Calculations on Li substituting for Hg (next to 2 Se and 2 Te) in CdHgSeTe [P2] (1 in 6) with r²SCAN yield an a-axis lattice constant of 7.671 Å, a cell length b of 4.390 Å, a length of lattice vector c of 10.01 Å, a ⟨d⟩ from the doped site to its 4 NNs of 2.721 Å and a volume change per atom of -1.750 %.